Calculated properties

TaIrSr2O6 [C2/m] by r²SCAN → heat of formation -2.68 eV atom⁻¹
crystal of GaN with magnesium doping of 10^15.8 per cm³, thermally annealed at 860 °C following 1100 °C growth at anion share 1 under hydrogen at 10^0 bar by r2SCAN (remark: hydrogen from H2 or its compound with the anion, whichever gives it the lower chemical potential) → electron chemical potential at 300 K 0.259 eV, acceptor level above the valence band maximum 0.218 eV
ZnAu2Zr [Fm-3m], (211)-oriented surface by r²SCAN → workfunction 4.17 eV
TaRaAsO5 [Pnma] by r²SCAN → calculated density 7.00 g/cc, E_hull (compound itself excluded from the hull) 69 meV per atom, atomisation energy per atom 5.91 eV atom⁻¹